Re on Ru's site in amorphous Ru37Ta37N26, mean over sites by RPBE on r²SCAN geometries (remark: not checked against measurements; a learned potential made the glass; only 2 sites gave a value) → substitution energy (against bulk Re and bulk Ru) 0.36 eV
reaction N2H4* → 2 NH2* on Ru(10-15) precovered with 2.2 tmm per nm², 1.35 nm² cell, tmm: trimethylenemethane by optB88-vdW//rev-vdW-DF2 (remark: not checked against measurements; the layer rearranges into a lower form than its reference; the layer has a lower arrangement that the search missed; the search may have missed a lower arrangement of the layer) → reaction energy (each species adsorbed separately) -2.56 eV
amorphous phase of In-Ga-Zn-O with 2:1:3 cation stoichiometry, Zn atom (bonded to 3 O; to 4 O without the defect; 2.57 Å from the defect) at an O vacancy holding two H (charge +2; as one H on metal and a hydroxyl; the missing O was bonded to 2 In and 2 Zn; nearest metals In at 2.1 Å, In at 2.2 Å, Zn at 2.6 Å, Zn at 3.1 Å and Zn at 3.2 Å) by DFT (r2SCAN) (remark: such values missed their lab check; a learned potential made the glass) → quadrupole coupling C_Q of ⁶⁷Zn 43.9 MHz, field-gradient asymmetry η 0.39
amorphous In-Zn oxide (In:Zn = 1:3), In atom (bonded to 6 O; 3.61 Å from the defect) at an O vacancy with one H 3.9 Å away (charge -1; as H on metal; the missing O was bonded to 1 In and 3 Zn; the metals nearest to the vacant site are Zn at 1.5 Å, Zn at 1.7 Å, Zn at 1.8 Å, Zn at 2.6 Å and Zn at 2.9 Å) by HSE06 on r²SCAN geometries (remark: such values missed their lab check, which had only other elements; a learned potential made the glass; metals trap two of the electrons, and in HSE06 such forms are almost never as stable as charge +1) → quadrupole coupling C_Q of ¹¹⁵In 149 MHz
*Al(CH3)2Cl + *NiCl2 → *Al(CH3)2Cl2 + *NiCl on Al-terminated Ni2Al3(10-11) by rev-vdW-DF2 (remark: this method puts whole depositions too far uphill) → reaction energy (each species adsorbed separately) 0.07 eV
polar orthorhombic HfO2 (Pca2_1), chromium interstitial, in the lowest form on its migration path by hybrid DFT (HSE06) (remark: not checked against measurements) → relaxation volume (charge 0) 10.8 Å³
amorphous Ga-Zn mixed oxide with a molar Ga-to-Zn ratio of 2:1, H atom (neighbours Ga at 1.69 Å (which has 3 O), Ga at 1.81 Å (4 O); nearest O at 2.74 and 2.77 Å) at an O vacancy holding one H (charge +1; as H on metal; the missing O was bonded to 3 Ga; nearest metals Ga at 1.8 Å, Ga at 1.9 Å, Ga at 2.8 Å, Ga at 3.5 Å and Ga at 3.7 Å) by DFT (r2SCAN) (remark: such values missed their lab check, which had only other elements; a learned potential made the glass; includes a lasting rearrangement of the glass) → quadrupole coupling C_Q of ²H 0.087 MHz, field-gradient asymmetry η 0.02
single H atom on NiAl(110) (Al/Ni termination) with 4.9 preadsorbed Al(CH3) per nm², 1.64 nm² cell by RPBE//rev-vdW-DF2 (remark: the same calculation in rev-vdW-DF2 missed its lab check on clean surfaces) → formation energy (against H2(g)) -0.01 eV
gaseous IrO(hfac)(CO)2, hfac: hexafluoroacetylacetonate by PW6B95-D3(BJ)//ωB97X-D3(BJ) → energy of the triplet relative to the singlet 42.2 kJ/mol
zinc-blende GaAs (F-43m), Mo on Ga's site, in its lowest form at each charge by DFT (r2SCAN) (remark: the spin is unsure) → transition level above valence band (+1/0) 0.69 eV, pressure coefficient of the transition level's height above the valence band (+1/0) -15 meV/GPa, pressure coefficient of the transition level's depth below the conduction band (+1/0) 125 meV/GPa
reaction Co(iPr-amd)2(g) + 2 SiH4(g) → CoSi2(s) + 2 CH3CH(CH3)NCCH2(g) + 2 CH3CN(g) + C2H4(g) + 7 H2(g), iPr-amd: N,N'-diisopropylacetamidinate by rev-vdW-DF2 (remark: this method missed its lab check, putting depositions too far uphill) → electronic reaction energy 4.43 eV, reaction free energy with each gas at 1 bar (200 °C) -2.96 eV, reaction free energy with each gas at 1 bar (300 °C) -4.26 eV, reaction free energy with each gas at 1 bar (400 °C) -5.57 eV
bixbyite Sc2O3, nitrogen substituting for oxygen, net spin 1 μB at charge +4 and 2 μB at charge +3, in a metastable form at charge +3 by HISS (remark: it has rearranged away from the named sites; one charge is never the lowest (negative U); a lower electronic state was found; such values missed their lab check) → relaxation energy (charge +4, from the geometry of charge +3) 1.26 eV, Huang Rhys factor (charge +4, from the geometry of charge +3) 28, effective phonon energy (charge +4, along the +4/+3 configuration coordinate) 39 meV, relaxation energy (charge +3, from the geometry of charge +4) 1.24 eV, Huang Rhys factor (charge +3, from the geometry of charge +4) 27, effective phonon energy (charge +3, along the +4/+3 configuration coordinate) 40 meV
α-Ga2O3 (R-3c) with Cl on 1.04% of the O sites (6.5×10²⁰ cm⁻³), periodic array of neutral dopants, at the undoped r2SCAN lattice, no spin-orbit coupling by DFT (r2SCAN) (remark: not checked against measurements) → number of free electrons per dopant 1
c-In2O3, phosphorus substituting for oxygen, charge +2, spin 1/2, about C1 symmetry, nucleus: P with 1 O at 1.61 Å and 3 In at 2.36 to 2.74 Å, part of the defect and with the most spin by hybrid DFT (HSE06) (remark: this charge is never the stable one; the isotropic part lacks core polarization) → isotropic ³¹P hyperfine coupling a 86.4 MHz, axial ³¹P hyperfine coupling b (A∥ = a + 2b) 224 MHz
Si(100)-(2×1):H surface (one H per dimer atom) after substitution of Br for H at 1.7 sites/nm², recoil ejection of SiBr from the surface, kick along the outward normal to the group SiBr as a whole, which has 3 Si-Si bonds to the surface and whose Si lies 2.08 Å below the highest atom, 1.18 nm² cell at 0 K by DFT (r2SCAN) → mean length of its Si-Si bonds to the surface (before the kick) 2.37 Å, Si-Br bond length within the group (before the kick) 2.25 Å, total Bader charge of the group (before the kick) -0.20 e
C on Si's site with added F near the interface of nitrided SiO2 on the polar faces of 4H-SiC, 3.2 Å into the 4H-SiC from interface 1, the Si face, (0001), of 4H-SiC against nitrided SiO2 by hybrid DFT (HSE06) (remark: one site in one model; the passivant doesn't stay bonded at the defect; not checked against measurements) → binding energy (positive if bound) relative to a free F atom (charge +1 before and after) 2.06 eV, binding energy (positive if bound) relative to a free F atom (Fermi level at the VBM of 4H-SiC) 2.06 eV
reaction SiH3Cl* → SiH3* + Cl* on Ru/Si-terminated CsCl-type RuSi(110) with 6.2 CO per nm² preadsorbed, 0.97 nm² cell by harmonic transition-state theory on rev-vdW-DF2 (remark: this method missed its lab check on clean surfaces' barriers; the surface itself rearranges) → log10 of the backward rate constant in s⁻¹ (300 °C, per site at unit coverages) 5.6
bond scission in MoP(PF3)* to give MoP* and PF3* on a β-Mo2N(001) slab terminated by Mo and N atoms by optB88-vdW//rev-vdW-DF2 (remark: the same calculation in rev-vdW-DF2 missed its lab check; an earlier saddle may be higher; further bonds break past the saddle) → activation barrier from the adsorbed reactant 0.53 eV
amorphous In-Ga mixed oxide with a molar In-to-Ga ratio of 2:1, O atom (bonded to 3 In and 1 Ga; 3.11 Å from the defect) at interstitial H (charge +1; as a hydroxyl; nearest metals In at 2.5 Å, In at 2.6 Å, In at 2.8 Å, Ga at 2.8 Å and In at 3.1 Å) by DFT (r2SCAN) (remark: not checked against measurements; a learned potential made the glass; without the cell's charged background, about 0.2 eV higher per unit of positive charge; with the core hole its sign may differ) → initial-state O 1s binding-energy shift (relative to its element's mean in the defect-free film) 0.19 eV, initial-state O 1s binding-energy shift (relative to the same atom without the defect) 0.04 eV
gas-phase abstraction Sc(acac)3 + CH3 → Sc(CH3C(O)CHC(CH2)O)(acac)2 + CH4, acac: acetylacetonate by transition-state theory with Eckart tunneling on PBE0-D3(BJ)//ωB97X-D3(BJ) (remark: not checked against measurements) → log10 of the rate constant in cm³ molecule⁻¹ s⁻¹ (100 °C, high-pressure limit) -15.7, log10 of the rate constant in cm³ molecule⁻¹ s⁻¹ (200 °C, high-pressure limit) -15.3, log10 of the rate constant in cm³ molecule⁻¹ s⁻¹ (300 °C, high-pressure limit) -14.9, log10 of the rate constant in cm³ molecule⁻¹ s⁻¹ (400 °C, high-pressure limit) -14.6
BP (F-43m) with Ge on 1.56% of the B sites (6.7×10²⁰ cm⁻³), periodic array of neutral dopants, at the undoped r2SCAN lattice by DFT (r2SCAN) (remark: the same calculation in HSE06 missed its lab check) → change from spin-orbit coupling in the optical effective mass (undoped host with as many electrons in rigid bands) 0.0 %
gas-phase dissociation CF3CHFCF3 → i-C3F7 + H, parent molecule: 1,1,1,2,3,3,3-heptafluoropropane by CCSD(T)//ωB97X-D3(BJ) (remark: not checked against measurements) → bond dissociation energy at 0 K 4.39 eV
amorphous In-Zn oxide (In:Zn = 1:5), O atom (neighbours Zn at 1.94 Å (which has 4 O), Zn at 1.99 Å (4 O), Zn at 2.10 Å (5 O), In at 2.15 Å (6 O); 3.1 Å from the defect) at an O vacancy (charge +2; the missing O was bonded to 4 Zn; nearest metals Zn at 2.2 Å, Zn at 2.2 Å, Zn at 2.3 Å, Zn at 2.6 Å and In at 2.9 Å) by r²SCAN ΔSCF (remark: not checked against measurements; a learned potential made the glass; without the cell's charged background, about 0.2 eV higher per unit of positive charge) → core-level O 1s binding-energy shift (relative to its element's mean in the defect-free film) -0.17 eV
α-Al2O3 (R-3c), defect pair of interstitial oxygen and lanthanum substituting for aluminum, charge +1, spin 1/2, about C1 symmetry, nucleus: O with 3 Al at 1.81 to 1.93 Å and 1 La at 2.16 Å, 2.4 Å from the atom with the most spin by hybrid DFT (HSE06) → net p spin on the atom (in its PAW sphere) 0.017 electrons
Mo(C6H6)2* dissociation into Mo(C6H6)* and C6H6* on O-precovered Mo(321) (10.8 O/nm²), 1.67 nm² cell by harmonic transition-state theory on r²SCAN+rVV10//rev-vdW-DF2 (remark: the same calculation in rev-vdW-DF2 missed its lab check on clean surfaces' barriers; includes a transfer of charge that depends on the cell, and is probably overstated; an adsorbed state may be short-lived; it may split as it lands; the barrier may be far too high, as the top wasn't joined to the reactant; no saddle, as the path falls straight to the products; may be too fast, as any rise to the separated fragments isn't counted) → log10 of the forward rate constant in s⁻¹ (200 °C) -11.8, log10 of the forward rate constant in s⁻¹ (300 °C) -7.5, log10 of the forward rate constant in s⁻¹ (400 °C) -4.5
(101) surface of α-cristobalite SiO2 with a single-silanol density of 4.9 nm⁻², C atom (in C8H23N4Ta; bonded to 3 H and N; one of 7 alike) of the adsorbed product of the step O-Ta(NMe2)4* + H → O-Ta(NMe2)3(NMeCH2)* + H2 (earlier: Ta(NMe2)5 binds at O-H and loses NMe2 as HNMe2), coverage 0.61 per nm² by r²SCAN+rVV10 (remark: the product may have lower forms) → shortest bond length C-H 1.09 Å, longest bond length C-H 1.10 Å, bond length C-N 1.46 Å, height above the adsorbate-free surface's top heavy atom 2.7 Å
otherwise clean Ge(001)-2×1, reaction Si2H5* → SiH(SiH3)* + H* (decomposition of an adsorbed fragment; the group's H moves to a surface Ge atom that is bonded to its site, and its Si atom bonds to a surface Ge atom that is bonded to its site) at neighbouring atoms of two dimers in one row (Ge-Si2H5 and Ge-H), 2.56 nm² cell by r²SCAN+rVV10 → zero-point correction to the activation barrier (from the start of the path) -0.04 eV
otherwise clean GaN(10-10) surface, reaction GaCl2* + H* → GaCl* + HCl(g) (elimination from an adsorbed fragment; the group's Cl leaves with the other site's H) at two bonded surface atoms (Ga-H and N-GaCl2), 1.32 nm² cell by r²SCAN+rVV10 (remark: not checked against measurements; the products lie above the transition state; the saddle covers only part of the step; the surface rearranged as it relaxed) → activation barrier 0.67 eV, overall barrier (largest rise from any state to a later one, desorption included) 2.03 eV
interface diffusion of C along the Ir(111)‖3C-SiC(111) coincidence interface (Si-terminated 3C-SiC), matched at 4:3 surface cells, rotated by 30°, SiC strained by 1.9% and 1.9% by RPBE (remark: the same calculation in r2SCAN missed its lab check; an idealized interface) → segregation energy from its most stable site in bulk Ir (negative if bound) -0.76 eV
the aqueous cleavage of the Mo-O bond of MoO2(OH)-OMoO2OH (a cluster model of MoO3) by HF2⁻, 4 further explicit waters, etchant at 1 mol/L, a path on which the metal first binds the new group by ωB97M-V/C-PCM//B3LYP-D4 (remark: this method missed its lab check; includes the metal's uptake of water; the metal may hold too few waters; forms with a further bridge, which can be much lower, were left out) → Gibbs energy of the third intermediate relative to the separated reactants (with the bond whole and a new group other than water on the metal, 25 °C) -67.1 kJ/mol, Gibbs energy of the fourth transition state relative to the separated reactants (Mo-O breaks, 25 °C) -44.5 kJ/mol, Gibbs energy of the product complex relative to the separated reactants (25 °C) -79.6 kJ/mol
MgO (Fm-3m), vacancy of Mg, net spin 2 μB at charge 0 and 1 μB at charge -1 by HISS (remark: such values missed their lab check) → emission width at 0 K (electron capture at charge 0) 0.78 eV
AlI3 adsorbed on Al-terminated Al3Ti(110) precovered with 10.0 Cl per nm², 1.4 nm² cell by rev-vdW-DF2 (remark: this method missed its lab check on clean surfaces; the surface itself rearranges; the layer has a lower arrangement that the search missed; may include a further rebuilding of the surface) → adsorption energy (negative if bound) -0.89 eV